We ran DFT (r2SCAN) on the (0001) GaAlO<sub>3</sub> surface (R-3) and found that its IP is 6.77 eV.